DFT results

Task: estimate the DFT-PBEsol result for Hf_Nb in Co8MoNb2Ta [P-4m2, tetragonal] (1/4 substitution).
Answer: ΔE_sub -0.51 eV